At the r2SCAN+rVV10 level, an unsupported (-101) nanosheet comprising 8 cationic layers of m-Hf0.5Zr0.5O2 (P21/c) (lateral cell dimensions optimized, areas counted as cut, Hf and Zr on alternating atomic planes, nothing adsorbed) (remark: not checked against measurements) shows an average metal–oxygen bond distance for surface O bonded to 2 cations of 1.99 Å, an average Bader charge on surface O atoms bonded to 2 cations of -1.28 e, an average metal–oxygen bond distance for surface O bonded to 3 cations of 2.10 Å and an average Bader charge on surface O atoms bonded to 3 cations of -1.30 e.